Computed values

Crystal, Space group, Case, Method, Remark, Result
zinc-blende aluminium phosphide, -, "Cu on the Al site (Cu_Al), q = -2, defect density 1×10²⁰ cm⁻³, without phonon-carrier scattering", r2SCAN + T-matrix and Boltzmann transport, this method missed its lab check on dopants that give free carriers; the defect's scattering is probably a little low, phonon thermal conductivity degradation (T = 300 K) 52 %; additional thermal resistivity at 300 K 10 m K/kW
zinc-blende GeSi, F-43m, "Er on Si's site, ordered model, charge -1, Er relaxed off the site, no free-carrier scattering, 1e20 defects/cm³", r2SCAN + T-matrix and Boltzmann transport, "this method missed its lab check on dopants that give free carriers; the real, disordered material conducts heat much less well; rough, as an atom is too loosely held to be harmonic", phonon thermal conductivity degradation (T = 300 K) 82 %; additional thermal resistivity at 300 K 35 m K/kW
zinc-blende indium(III) phosphide, -, "Nb on the In site (Nb_In), neutral defect with 2 unpaired electrons, concentration 1 × 10²⁰ cm⁻³", PBEsol (partly with r2SCAN force constants) + T-matrix and Boltzmann transport, "the same calculation in r2SCAN missed its lab check; leaves out scattering by the defect's spin or reorientation; from a small supercell, whose images affect the defect strongly", phonon thermal conductivity degradation (T = 300 K) 42 %; additional thermal resistivity at 300 K 14 m K/kW
c-indium(III) oxide, -, "Fe in an interstitial position (Fe_i), q = +2, S = 4/2, without phonon–carrier scattering, n_def = 1×10²⁰ cm⁻³", PBEsol (partly with r2SCAN force constants) + T-matrix and Boltzmann transport, "the same calculation in r2SCAN missed its lab check on dopants that give free carriers; the defect's scattering is probably a little low; leaves out scattering by the defect's spin or reorientation; may not be converged in the phonon mesh; rough, as an atom is too loosely held to be harmonic", phonon thermal conductivity degradation (T = 300 K) 42 %; additional thermal resistivity at 300 K 56 m K/kW
boron nitride, "F-43m, #216", "Na on the B site (Na_B), q = +1, S = 3/2, without phonon–carrier scattering, n_def = 1×10²⁰ cm⁻³", r2SCAN + T-matrix and Boltzmann transport, this method missed its lab check on dopants that give free carriers; the defect's scattering is probably a little low; leaves out scattering by the defect's spin or reorientation, phonon thermal conductivity degradation (T = 300 K) 59 %; additional thermal resistivity at 300 K 1.8 m K/kW
4H-silicon carbide, -, "Ru on the C site (Ru_C), 4H phase, k-type C position, uncharged, defect conc. 1E20/cm3, directional avg.", r2SCAN + T-matrix and Boltzmann transport, this method missed its lab check, phonon thermal conductivity degradation (T = 300 K) 63 %; additional thermal resistivity at 300 K 4.1 m K/kW
MgO, Fm-3m, "Ge on Mg's site, charge +2, no free-carrier scattering, 1e20 defects/cm³", HSE06 (partly with r2SCAN force constants) + T-matrix and Boltzmann transport, the same calculation in r2SCAN missed its lab check on dopants that give free carriers; the defect's scattering is probably a little low, phonon thermal conductivity degradation (T = 300 K) 21 %; additional thermal resistivity at 300 K 5.0 m K/kW
cubic gallium(III) arsenide, -, "O in an interstitial position (O_i), q = -2, defect density 1×10²⁰ cm⁻³, without phonon-carrier scattering", HSE06 (partly with r2SCAN force constants) + T-matrix and Boltzmann transport, the same calculation in r2SCAN missed its lab check on dopants that give free carriers; the defect's scattering is probably a little low, phonon thermal conductivity degradation (T = 300 K) 48 %; additional thermal resistivity at 300 K 20 m K/kW
cubic boron arsenide, "F-43m, #216", "Si on the As site (Si_As), q = -1, defect density 1×10²⁰ cm⁻³, without phonon-carrier scattering", HSE06 (partly with r2SCAN force constants) + T-matrix and Boltzmann transport, the same calculation in r2SCAN missed its lab check on dopants that give free carriers, phonon thermal conductivity degradation (T = 300 K) 83 %; additional thermal resistivity at 300 K 3.0 m K/kW
diamond-cubic Ge, Fd-3m, "C on Ge's site, neutral, 1e20 defects/cm³", r2SCAN + T-matrix and Boltzmann transport, this method missed its lab check, phonon thermal conductivity degradation (T = 300 K) 22 %; additional thermal resistivity at 300 K 4.8 m K/kW
zinc-blende InAs, F-43m, "P on As's site, neutral, 1e20 defects/cm³", HSE06 (partly with r2SCAN force constants) + T-matrix and Boltzmann transport, the same calculation in r2SCAN missed its lab check, phonon thermal conductivity degradation (T = 300 K) 8.9 %; additional thermal resistivity at 300 K 3.6 m K/kW
alpha-Al2O3, R-3c, "C on O's site, charge -1, 1 unpaired electron, no free-carrier scattering, 1e20 defects/cm³, averaged over directions", HSE06 (partly with r2SCAN force constants) + T-matrix and Boltzmann transport, the same calculation in r2SCAN missed its lab check on dopants that give free carriers; the defect's scattering is probably a little low; leaves out scattering by the defect's spin or reorientation, phonon thermal conductivity degradation (T = 300 K) 6.7 %; additional thermal resistivity at 300 K 1.9 m K/kW
monoclinic HfO2, P21/c, "C on Hf's site, neutral, C relaxed off the site, like an interstitial beside a vacancy, 1e20 defects/cm³, averaged over directions", HSE06 (partly with r2SCAN force constants) + T-matrix and Boltzmann transport, the same calculation in r2SCAN missed its lab check; the host's anharmonic force constants fit less well than usual, phonon thermal conductivity degradation (T = 300 K) 28 %; additional thermal resistivity at 300 K 30 m K/kW
carbon, "Fd-3m, #227", "W in an interstitial position (W_i), charge q = 0, n_def = 1×10²⁰ cm⁻³", r2SCAN + T-matrix and Boltzmann transport, this method missed its lab check, phonon thermal conductivity degradation (T = 300 K) 86 %; additional thermal resistivity at 300 K 2.6 m K/kW
diamond cubic silicon, "Fd-3m, #227", "Mg at a substitutional site (Mg_Si), q = -2, defect density 1×10²⁰ cm⁻³, without phonon-carrier scattering", HSE06 (partly with r2SCAN force constants) + T-matrix and Boltzmann transport, the same calculation in r2SCAN missed its lab check on dopants that give free carriers, phonon thermal conductivity degradation (T = 300 K) 46 %; additional thermal resistivity at 300 K 4.9 m K/kW
beta-gallium(III) oxide, -, "Nb on the Ga site (Nb_Ga), direction-averaged, octahedral Ga position, defect charge +2, N_defect = 1 x 10^20 cm^-3, carrier scattering of phonons omitted", HSE06 (partly with r2SCAN force constants) + T-matrix and Boltzmann transport, "the same calculation in r2SCAN missed its lab check on dopants that give free carriers; the defect's scattering is probably a little low; probably a little high, from the phonon mesh", phonon thermal conductivity degradation (T = 300 K) 17 %; additional thermal resistivity at 300 K 13 m K/kW
zinc-blende AlAs, F-43m, "Cl on As's site, charge +2, no free-carrier scattering, 1e20 defects/cm³", r2SCAN + T-matrix and Boltzmann transport, "this method missed its lab check on dopants that give free carriers; the defect's scattering is probably a little low; rough, as an atom is too loosely held to be harmonic", phonon thermal conductivity degradation (T = 300 K) 75 %; additional thermal resistivity at 300 K 29 m K/kW
wurtzite GaN, P63mc, "Br on N's site, charge +2, no free-carrier scattering, 1e20 defects/cm³, averaged over directions", PBEsol (partly with r2SCAN force constants) + T-matrix and Boltzmann transport, the same calculation in r2SCAN missed its lab check on dopants that give free carriers; the defect's scattering is probably a little low, phonon thermal conductivity degradation (T = 300 K) 59 %; additional thermal resistivity at 300 K 6.3 m K/kW
zincite (zinc(II) oxide), -, "Ca on the Zn site (Ca_Zn), direction-averaged, at a neutral defect density of 1e20 cm^-3", PBEsol (partly with r2SCAN force constants) + T-matrix and Boltzmann transport, the same calculation in r2SCAN missed its lab check, phonon thermal conductivity degradation (T = 300 K) 18 %; additional thermal resistivity at 300 K 4.9 m K/kW
2H-aluminum nitride, -, "Li in an interstitial position (Li_i), charge state +1, free-carrier scattering neglected, defect concentration 1 × 10²⁰ cm⁻³, directionally averaged", PBEsol (partly with r2SCAN force constants) + T-matrix and Boltzmann transport, the same calculation in r2SCAN missed its lab check on dopants that give free carriers; the defect's scattering is probably a little low, phonon thermal conductivity degradation (T = 300 K) 31 %; additional thermal resistivity at 300 K 1.4 m K/kW
rutile germania, "P42/mnm, #136", "Sn on the Ge site (Sn_Ge), direction-averaged, at a neutral defect density of 1e20 cm^-3", HSE06 (partly with r2SCAN force constants) + T-matrix and Boltzmann transport, the same calculation in r2SCAN missed its lab check, phonon thermal conductivity degradation (T = 300 K) 13 %; additional thermal resistivity at 300 K 2.8 m K/kW
ZnInGaO4, R3m, "W on Zn's site, ordered model, charge +4, no free-carrier scattering, 1e20 defects/cm³, averaged over directions", PBEsol (partly with r2SCAN force constants) + T-matrix and Boltzmann transport, "the same calculation in r2SCAN missed its lab check on dopants that give free carriers; the defect's scattering is probably a little low; the real, disordered material conducts heat much less well; probably a little high, from the phonon mesh", phonon thermal conductivity degradation (T = 300 K) 39 %; additional thermal resistivity at 300 K 27 m K/kW
zinc-blende BP, F-43m, "interstitial O, neutral, 1e20 defects/cm³", r2SCAN + T-matrix and Boltzmann transport, "this method missed its lab check; rough, as an atom is too loosely held to be harmonic", phonon thermal conductivity degradation (T = 300 K) 49 %; additional thermal resistivity at 300 K 2.1 m K/kW
beta-silicon nitride, -, "Fe on the Si site (Fe_Si), q = -2, S = 4/2, n_def = 1×10²⁰ cm⁻³, without phonon–carrier scattering, orientational average", r2SCAN + T-matrix and Boltzmann transport, this method missed its lab check on dopants that give free carriers; the defect's scattering is probably a little low; leaves out scattering by the defect's spin or reorientation; may not be converged in the phonon mesh; this method makes the pure crystal's conductivity far too high; a defect's relative effect may be much too large, phonon thermal conductivity degradation (T = 300 K) 67 %